First-principles data

NiSbAs (space group Pmn2_1, #31) by DFT (r2SCAN) → unscreened Drude plasma energy 4.37 eV, minimum principal-axis bare plasma energy ħω_p,min 3.92 eV, first (lowest) plasmon energy 18.51 eV, solar absorptance of an opaque sample 41 %, visible light transmittance of a 10 nm film 13 %, spectral width of the hyperbolic regime 0.00 eV
RhPt6Al (space group P4/mmm, #123) by DFT (r2SCAN) → unscreened Drude plasma energy 5.13 eV, minimum principal-axis bare plasma energy ħω_p,min 4.55 eV, localised surface plasmon Q factor (−ε_1/ε_2) for 633 nm light 0.40, solar absorptance of an opaque sample 29 %, visible light transmittance of a 10 nm film 16 %, spectral width of the hyperbolic regime 0.00 eV
EuZrSe3 (space group Pnma, #62) by DFT (r2SCAN) → unscreened Drude plasma energy 0.49 eV, minimum principal-axis bare plasma energy ħω_p,min 0.14 eV, first (lowest) plasmon energy 17.11 eV, solar absorptance of an opaque sample 70 %, visible light transmittance of a 10 nm film 54 %, spectral width of the hyperbolic regime 0.00 eV
Ti2AuB2 (space group Cmmm, #65) by DFT (r2SCAN) → unscreened Drude plasma energy 4.15 eV, minimum principal-axis bare plasma energy ħω_p,min 3.70 eV, first (lowest) plasmon energy 18.31 eV, solar absorptance of an opaque sample 47 %, visible light transmittance of a 10 nm film 25 %, spectral width of the hyperbolic regime 0.00 eV
La2Mg2Ru (space group C2/c, #15) by DFT (r2SCAN) → unscreened Drude plasma energy 2.73 eV, minimum principal-axis bare plasma energy ħω_p,min 2.25 eV, first (lowest) plasmon energy 12.42 eV, localised surface plasmon Q factor (−ε_1/ε_2) for 633 nm light 0.05, solar absorptance of an opaque sample 41 %, visible light transmittance of a 10 nm film 25 %
Y3Mg3IrZn2 (space group P-62m) by DFT (r2SCAN) → unscreened Drude plasma energy 3.62 eV, minimum principal-axis bare plasma energy ħω_p,min 3.06 eV, first (lowest) plasmon energy 12.43 eV, localised surface plasmon Q factor (−ε_1/ε_2) for 633 nm light 0.43, solar absorptance of an opaque sample 38 %, visible light transmittance of a 10 nm film 35 %
Nb4FeP (space group P4/mcc, #124) by DFT (r2SCAN) → unscreened Drude plasma energy 2.57 eV, minimum principal-axis bare plasma energy ħω_p,min 2.29 eV, first (lowest) plasmon energy 21.26 eV, solar absorptance of an opaque sample 39 %, visible light transmittance of a 10 nm film 14 %, spectral width of the hyperbolic regime 0.00 eV
Ti5Si2As (space group I4/mcm, #140) by DFT (r2SCAN) → unscreened Drude plasma energy 2.61 eV, minimum principal-axis bare plasma energy ħω_p,min 2.55 eV, first (lowest) plasmon energy 18.87 eV, solar absorptance of an opaque sample 47 %, visible light transmittance of a 10 nm film 26 %, spectral width of the hyperbolic regime 0.00 eV
Sr3Au2As4 (space group C2/m) by r2SCAN+rVV10 → unscreened Drude plasma energy 1.91 eV, minimum principal-axis bare plasma energy ħω_p,min 0.47 eV, first (lowest) plasmon energy 13.01 eV, solar absorptance of an opaque sample 57 %, visible light transmittance of a 10 nm film 34 %, spectral width of the hyperbolic regime 0.29 eV
BaLaMn2Se5 (space group P4/mmm, #123) by r2SCAN+rVV10 → unscreened Drude plasma energy 2.53 eV, minimum principal-axis bare plasma energy ħω_p,min 0.14 eV, first (lowest) plasmon energy 1.03 eV, interband absorption edge 1.42 eV, width Δ(ħω) of the transparency band above the plasmon 0.39 eV, solar absorptance of an opaque sample 71 %
BiScSe2 (space group R-3m, #166) by r2SCAN+rVV10 → unscreened Drude plasma energy 4.09 eV, minimum principal-axis bare plasma energy ħω_p,min 0.72 eV, first (lowest) plasmon energy 1.37 eV, interband absorption edge 1.22 eV, width Δ(ħω) of the transparency band above the plasmon 0.00 eV, solar absorptance of an opaque sample 53 %
SrAuGa2Al (space group Imm2, #44) by DFT (r2SCAN) → unscreened Drude plasma energy 5.64 eV, minimum principal-axis bare plasma energy ħω_p,min 5.25 eV, first (lowest) plasmon energy 13.14 eV, localised surface plasmon Q factor (−ε_1/ε_2) for 633 nm light 0.29, solar absorptance of an opaque sample 38 %, visible light transmittance of a 10 nm film 23 %